Q: What does r2SCAN+rVV10 give for benzene adsorbed on fluorinated α-Al2O3(0001), with 15.3 bridging F per nm² (coverage 0.73 per nm², intact)?
A: The shortest non-bonded adsorbate C to surface Al distance is 3.71 Å.